Simulation summary

| crystal | symmetry | method | result |
|---|---|---|---|
| Cu3 Mn3 Se8 | R-3m, No. 166 | r2SCAN + SOC | MAE/V 0.38 MJ/m³; magnetic anisotropy energy (MAE) 0.22 meV per magnetic atom; magnetic anisotropy field H<sub>K</sub> 2.5 T; magnetic hardness parameter κ 1.84; upper bound on (BH)_max 28 kJ/m³ |
| Co8 Hf1 Nb3 | P3m1, No. 156 | r2SCAN + SOC | MAE/V -0.29 MJ/m³; magnetic anisotropy energy (MAE) -0.036 meV per magnetic atom |